First-principles data

According to rev-vdW-DF2, CH$_{3}$N* dissociation to CH$_{3}$* and N* on Mo/Si-terminated t-MoSi$_{2}$(110) (remark: this method missed its lab check) has an activation barrier relative to the adsorbed reactant of 1.53 eV. At the r2SCAN meta-GGA level, near-interfacial V_O defect with one H atom added, a-Al$_{2}$O$_{3}$ on a-InGaZnO$_{4}$ (1.2 Å into the amorphous Al2O3 from interface 1) (remark: one site in one model; the defect moves or rebonds away from this site; a lower structure may be missing; the passivant doesn't stay bonded at the defect; includes a wider rearrangement of the stack; its depth differs with its charge; not checked against measurements) shows a passivation reaction energy referenced to H$_{2}$ molecules, with the Fermi level at mid-gap of amorphous InGaZnO$_{4}$ (negative = exothermic) of -1.30 eV. According to r2SCAN meta-GGA, a Ga atom (bonded to 5 O; 2.51 Å from the defect) at interstitial H (charge -1; as a hydroxyl; nearest metals Ga at 2.2 Å, Zn at 2.4 Å, Zn at 2.5 Å, Ga at 2.5 Å and Zn at 2.6 Å) in amorphous 1:2:1 indium-gallium-zinc oxide (remark: not checked against measurements; a learned potential made the glass; metals trap two of the electrons, and in HSE06 such forms are almost never as stable as charge +1; includes a lasting rearrangement of the glass; without the cell's charged background, about 0.2 eV higher per unit of positive charge; with the core hole its sign may differ) has a Ga 1s binding energy shift in the initial-state approximation, relative to the Ga mean in the pristine film of -0.10 eV and a ΔE$_{B}$(Ga 1s, initial state) with respect to the same site in the defect-free cell of -0.18 eV. At the PBEsol on r2SCAN geometries level, Fe diffusing interstitially in tungsten disilicide (space group I4/mmm, no. 139) shows a transition-state iron magnetic moment of 0 Bohr magnetons.